Calculated properties

polar orthorhombic (Pca21) ZrO2 with Y on 12.5% of the cation sites and W on 6.25% of the cation sites (stress-free, one quasi-random Zr26Y4W2O64 cell, uniform polarization reversal through the tetragonal structure) was studied in r2SCAN (remark: the same calculation in r2SCAN+rVV10 missed its lab check; the tetragonal structure is distorted; real films switch at far lower fields), where its theoretical intrinsic coercivity from the steepest slope of the polarization-reversal path, forward equals 7.3 MV/cm and its homogeneous-switching coercive field from the path's steepest slope, backward equals 8.5 MV/cm. calcium- and tin-codoped wurtzite AlN, with 12.5% and 12.5% of cation sites occupied, respectively (zero pressure, single Al36Ca6Sn6N48 SQS realization, uniform (no nucleation or domain walls) switching through the layered hexagonal structure) was studied in r²SCAN+rVV10 (remark: this method missed its lab check; real films switch at far lower fields), where its theoretical intrinsic coercivity from the steepest slope of the polarization-reversal path, forward equals 28.8 MV/cm and its homogeneous-switching coercive field from the path's steepest slope, backward equals 26.2 MV/cm. La- and V-codoped o-HfO2 (Pca2₁), La at 3.12% and V at 3.12% of the cation sublattice (zero external stress, single Hf30LaVO64 SQS cell, concerted ferroelectric switching by O migration across the cation layers via Pbcm) was studied in PBEsol (remark: the same calculation in r2SCAN+rVV10 missed its lab check; real films switch at far lower fields), where its theoretical intrinsic coercivity from the steepest slope of the polarization-reversal path, forward equals 17.0 MV/cm and its homogeneous-switching coercive field from the path's steepest slope, backward equals 15.5 MV/cm. magnesium- and hafnium-codoped wurtzite Al0.75Sc0.25N, with 4.17% and 4.17% of cation sites occupied, respectively (zero pressure, single Al32Sc12Hf2Mg2N48 SQS realization, uniform (no nucleation or domain walls) switching through the layered hexagonal structure) was studied in LDA (remark: the same calculation in r2SCAN+rVV10 missed its lab check; real films switch at far lower fields), where its theoretical intrinsic coercivity from the steepest slope of the polarization-reversal path, forward equals 9.0 MV/cm and its homogeneous-switching coercive field from the path's steepest slope, backward equals 8.0 MV/cm. Within r²SCAN+rVV10, Sr- and Mo-codoped o-ZrO2 (Pca2₁), Sr at 6.25% and Mo at 6.25% of the cation sublattice (zero external stress, single Zr28Sr2Mo2O64 SQS cell, concerted ferroelectric switching by O migration across the cation layers via Pbcm) (remark: this method missed its lab check; real films switch at far lower fields) is found to have a theoretical intrinsic coercivity from the steepest slope of the polarization-reversal path, forward of 13.1 MV/cm and a homogeneous-switching coercive field from the path's steepest slope, backward of 12.3 MV/cm. Within r2SCAN, Pca2₁ ZrO2 with 6.25% Er on cation sites, compensated by vacancies on 1.56% of O sites (-2% biaxially strained (001) film, disorder represented by a single Zr30Er2O63 SQS, concerted polarization flip along the tetragonal pathway) (remark: the same calculation in r2SCAN+rVV10 missed its lab check; real films switch at far lower fields) is found to have a theoretical intrinsic coercivity from the steepest slope of the polarization-reversal path, forward of 7.6 MV/cm and a homogeneous-switching coercive field from the path's steepest slope, backward of 5.9 MV/cm. Ba- and W-codoped o-ZrO2 (Pca2₁), Ba at 3.12% and W at 3.12% of the cation sublattice (zero external stress, single Zr30BaWO64 SQS cell, concerted ferroelectric switching by O migration across the cation layers via Pbcm) was studied in LDA (remark: the same calculation in r2SCAN+rVV10 missed its lab check; real films switch at far lower fields), where its theoretical intrinsic coercivity from the steepest slope of the polarization-reversal path, forward equals 13.9 MV/cm and its homogeneous-switching coercive field from the path's steepest slope, backward equals 16.7 MV/cm. Within LDA, Gd-doped wurtzite GaN with Gd on 33.3% of cation sites ((0001) layer under equibiaxial strain of -1%, one Ga32Gd16N48 special quasi-random cell, domain-wall-free polarity inversion through the h-BN-like layered structure) (remark: the same calculation in r2SCAN+rVV10 missed its lab check; real films switch at far lower fields) is found to have a theoretical intrinsic coercivity from the steepest slope of the polarization-reversal path, forward of 32.8 MV/cm and a homogeneous-switching coercive field from the path's steepest slope, backward of 35.0 MV/cm. zinc- and germanium-codoped wurtzite GaN, with 4.17% and 4.17% of cation sites occupied, respectively (zero pressure, single Ga44Zn2Ge2N48 SQS realization, uniform (no nucleation or domain walls) switching through the layered hexagonal structure) was studied in LDA (remark: the same calculation in r2SCAN+rVV10 missed its lab check; real films switch at far lower fields), where its theoretical intrinsic coercivity from the steepest slope of the polarization-reversal path, forward equals 40.5 MV/cm and its homogeneous-switching coercive field from the path's steepest slope, backward equals 40.8 MV/cm. Within r²SCAN+rVV10, Pca2₁ ZrO2 with 6.25% Mg on cation sites, compensated by vacancies on 3.12% of O sites (+2% biaxially strained (001) film, disorder represented by a single Zr30Mg2O62 SQS, concerted polarization flip along the tetragonal pathway) (remark: this method missed its lab check; the tetragonal structure is distorted; real films switch at far lower fields) is found to have a theoretical intrinsic coercivity from the steepest slope of the polarization-reversal path, forward of 5.1 MV/cm and a homogeneous-switching coercive field from the path's steepest slope, backward of 5.1 MV/cm. Within PBEsol, polar orthorhombic (Pca21) HfO2 with Sn on 6.25% of the cation sites ((111) film at 0% biaxial strain, one quasi-random Hf30Sn2O64 cell, uniform polarization reversal through the tetragonal structure) (remark: the same calculation in r2SCAN+rVV10 missed its lab check; real films switch at far lower fields) is found to have a theoretical intrinsic coercivity from the steepest slope of the polarization-reversal path, forward of 20.8 MV/cm and a homogeneous-switching coercive field from the path's steepest slope, backward of 19.6 MV/cm. polar o-ZrO2 with 12.5% of the cations replaced by Ce (Zr28Ce4O64 SQS (one configuration), (111) film strained biaxially by +2%, collective polarization reversal, anions crossing the cation planes, Pbcm-mediated) was studied in r²SCAN+rVV10 (remark: this method missed its lab check; real films switch at far lower fields), where its theoretical intrinsic coercivity from the steepest slope of the polarization-reversal path, forward equals 13.4 MV/cm and its homogeneous-switching coercive field from the path's steepest slope, backward equals 13.6 MV/cm.